crystal  space group  functional  vibrational free energy (50 K) [meV/atom]  vibrational free energy (100 K) [meV/atom]  vibrational free energy (200 K) [meV/atom]  vibrational free energy (298 K) [meV/atom]  vibrational free energy (600 K) [meV/atom]  vibrational free energy (1000 K) [meV/atom]
monoclinic ordered In0.75Al0.25N  Cm  r²SCAN  70  68  58  42  -44  -212
cubic IrAsTe  P213  r²SCAN  33  30  13  -14  -141  -368
CsAuCl4  C2/c  r2SCAN+rVV10  25  17  -11  -51  -214  -491
InAlSe2  I4/mcm  r2SCAN+rVV10  30  25  1  -33  -179  -432
beta-beryllium diiodide  -  r2SCAN+rVV10  35  28  3  -32  -181  -436
monoclinic MgSrGe2O6  C2/c  r²SCAN  71  70  61  46  -37  -202
Ca3Ta2O8  Cmce  r²SCAN  64  62  52  34  -59  -237
cubic FeNaRb2F6  Fm-3m  r2SCAN+U  41  37  21  -5  -126  -344
orthorhombic NiMg2O3  Immm  r2SCAN+U  70  70  64  53  -20  -171
trigonal VMnLiF6  P321  r2SCAN+U  54  52  42  23  -73  -258
Cd2Nb2O7  Ima2  r²SCAN  58  55  42  21  -82  -274
Cu2BeSiTe4  I-42m  r2SCAN+rVV10  33  29  8  -23  -160  -401
tetragonal PdLi2H2  I4/mmm  r²SCAN  99  98  89  75  -1  -152
monoclinic TaLa2LiO6  P21/c  r²SCAN  58  56  44  25  -73  -259
C8H8K2O8Zn  C2/c  r2SCAN+rVV10  171  169  161  148  85  -40
tetragonal La3Ge6N11  P4bm  r²SCAN  73  72  62  46  -39  -206
Mg2PdO4  Cmmm  r²SCAN  74  74  68  56  -15  -164
monoclinic silver fluorophosphate  C2/c  r²SCAN  66  61  44  18  -97  -303
monoclinic CeSe2Br2  C2/m  r2SCAN+rVV10  20  13  -17  -57  -226  -509
orthorhombic Y3NS3  Pnma  r²SCAN  43  40  26  3  -111  -320
rhombohedral magnesium orthotellurate  R-3  r²SCAN  75  75  69  56  -16  -167
orthorhombic ruthenium monoboride  Immm  r²SCAN  72  71  64  51  -27  -184
AlTaO4  Pnc2  r²SCAN  79  78  72  60  -12  -161
hexagonal Hg3AsSe4Br  P63mc  r2SCAN+rVV10  19  10  -22  -65  -242  -536